DFT results

formula & space group & case & theory & result \\
\hline
Sr4AlRuO8 & Cmmm, no. 65 & - & r2SCAN with spin–orbit coupling & magnetic anisotropy energy density 0.019 MJ/m³; anisotropy energy E_ani 0.022 meV per magnetic atom \\
SrTcH9 & P63/mmc, no. 194 & - & r2SCAN & hull distance 0.0 meV atom⁻¹; cohesive energy of the solid 2.92 eV/atom; crystallographic density Dx 3.24 g/cm³ \\
GaGeI3 & Cmcm & - & HSE06 & calculated minimum vertical gap between the valence and conduction bands 2.35 eV; calculated electronic band gap Eg with SOC included 2.05 eV; calculated minimum vertical band gap in the presence of SOC 2.13 eV \\
KCu7S4 & P1 & - & r2SCAN & average K Bader charge 0.83 e; average Cu Bader charge 0.40 e; average S Bader charge -0.90 e \\
K8SnSb4 & Fd-3m & 121Sb Mössbauer spectrum & r2SCAN+rVV10 & Sb isomer shift δ (vs. InSb) 0.63 mm/s; Sb quadrupole coupling constant -16.85 mm/s; electric field gradient (EFG) Vzz at antimony nuclei 38.4 ×10²¹ V/m²; Sb quadrupolar asymmetry parameter ηQ 0.00 \\
Sc2Ir3Al & Cmmm, no. 65 & - & r2SCAN & shear modulus of elasticity 101 GPa; elastic modulus (E) 260 GPa; Poisson ratio (ν) 0.28; crystallographic density Dx 12.4 g/cm³; bulk modulus of elasticity 200 GPa; universal anisotropy factor AU 0.05 \\
KNi(SO4)F & Pna21, no. 33 & - & HSE06 & calculated bandgap energy 5.74 eV \\
Cs4CuAuP2 & C2/m, no. 12 & - & r2SCAN+rVV10 & absolute value of eQV_zz/h at the copper nucleus 55.1 MHz; highest-frequency Cu NQR line 27.6 MHz; electric field gradient (EFG) Vzz at phosphorus nuclei 3.33 ×10²¹ V/m²; P quadrupolar asymmetry parameter ηQ 0.18 \\